Computed values

CdHgTe2 [P-6m2], at 0.5 GPa by DFT-LDA => average Fermi velocity 4.142 10⁵ m/s
PbSnBi2 [P3m1] by GGA-PBE (remark: doubtful) => average Fermi velocity 5.746 10⁵ m/s